Calculated properties

WO2Cl2 + SiH2Cl2 → WO2(SiHCl2)Cl + HCl (silylation, gas phase) was studied in ωB97X-D3(BJ), where its W–Cl interatomic distance for the bond that reacts in the first reactant equals 2.25 Å, its W-Cl Mayer BO (reacting bond, reactant 1) equals 1.09, its Hirshfeld charge q_W in reactant 1 equals 0.78 e, its r(H-Si) for the reacting bond of reactant 2 equals 1.47 Å and its Mayer bond order (MBO) of the reactive H–Si bond in the second reactant equals 0.94.

A B monovacancy neighboring a substitutional C impurity at the B site (V_{B}–C_{B}) in c-boron nitride (charge +1, spin 3/2, about Cs symmetry, nucleus: N with 1 C at 1.45 Å and 2 B at 1.56 Å, 2.82 Å from the atom with the most spin) was studied in DD-PBE0 on HSE06 geometries, where its isotropic ¹⁴N hfcc equals 18.0 MHz, its ¹⁴N dipolar HFCC A_dip (A∥ = A_iso + 2A_dip) equals 7.32 MHz, its quadrupolar coupling constant C_Q for nitrogen-14 equals 2.37 MHz and its site spin magnetisation (Voronoi-cell integration) equals 0.397 electrons.

Within r2SCAN-D4/SMD//B3LYP-D4 with no outer waters, the formation of [Ba(C10H12N2O8)(H2O)2]²⁻ and 7 H2O from aqueous [Ba(H2O)9]²⁺ and C10H12N2O8⁴⁻ (ligand, in any protonation state: ethylenediaminetetraacetate) (remark: the same calculation in ωB97M-V/SMD missed its lab check; the method's mean absolute error on like measurements is 10.1 log units) is found to have a log₁₀ K_bind (25 °C) of 24.0.

Within HSE06 + transition-state theory with a kT/h prefactor, Si_2O≡Si dangling bond near the Si(001)/HfSiO4 interface (0.6 Å into the Si from interface 2, the lower (001) face of Si against HfSiO4, total charge 0, reaction: Si-H + HF → Si-F + H2) (remark: one path at one site in one model; an end point may not be fully relaxed; more than one step, with one saddle converged; HSE06 and r2SCAN have different tops; not checked against measurements) is found to have a log10 k_r (s⁻¹, ZPE-corrected, T = 125 °C) of -8.0 and a log10 k_r (s⁻¹, ZPE-corrected, T = 400 °C) of 0.7.

Within r²SCAN, ZrO2:Sn (Pca2₁, Sn on 6.25% of cation sites) ((001) film, 0% biaxial strain, Zr30Sn2O64 SQS cell, single domain, axis 1 = long axis, axis 3 ∥ P (fluorite reference)) (remark: not checked against measurements) is found to have an elastic stiffness C44 of 85 GPa, an elastic stiffness C55 of 73 GPa and an elastic stiffness C66 of 115 GPa.

dissociation of adsorbed HCO into CH* and O* on Al-terminated ZrAl3(110) (D0₂₃ structure) was studied in rev-vdW-DF2 (remark: not checked against measurements), where its ΔE_rxn (species adsorbed separately) equals -1.94 eV.

Within harmonic transition-state theory on rev-vdW-DF2, the reaction AlI3* → AlI2* + I* on Al/Rh-terminated RhAl(110) precovered with 5.9 Cl per nm² (1.01 nm² cell) (remark: this method missed its lab check on clean surfaces' barriers; the saddle has no imaginary mode on a rigid slab; may be too fast, as any rise to the separated fragments isn't counted) is found to have a log10(reaction probability per collision from the gas) at 300 °C, site blocking by the layer ignored of 0.0.

An O atom (bonded to 3 Ga; 3.05 Å from the defect) at an O vacancy holding two H (charge +2; as one H on metal and a hydroxyl; the missing O was bonded to 2 Ga and 1 Zn; nearest metals Ga at 1.8 Å, Ga at 2.1 Å, Zn at 2.5 Å, Ga at 2.9 Å and Ga at 3.1 Å) in amorphous ternary oxide containing gallium and zinc in a mole ratio of 5 to 1 was studied in r²SCAN (remark: not checked against measurements; a learned potential made the glass; without the cell's charged background, about 0.2 eV higher per unit of positive charge; with the core hole its sign may differ), where its initial-state ΔBE(O 1s) vs. the O mean in the defect-free film equals 0.52 eV and its initial-state oxygen 1s core-electron binding energy minus that of the same atom without the defect equals 0.61 eV.